Calculated properties

Formula; Functional; Remark; Result
Mo2C on ZnS(110); r2SCAN with HSE06 band edges; "this method failed a lab check: a barrier's change between two contacts on one III–V crystal; this method failed a lab check: a barrier's change between two nitrides or other such compounds on Si or Ge"; "electron barrier 1.68 eV; hole barrier 1.68 eV"
R-3m MgCN2(01-12) on P-3m1 CaMg2N2(10-11); r2SCAN+rVV10; -; "work of separation 0.834 J/m²; shortest distance across 2.19 Å; interface dipole 0.239 eV"